DFT results

Calculations on magnesium nitride chloride (space group R-3m) with HSE yield a magnetic moment per atom of 0.00 μ_B/atom.

Calculations on HgZr2O4F2 (space group C2/m) with r2SCANh yield a theoretical band-gap energy of 4.93 eV.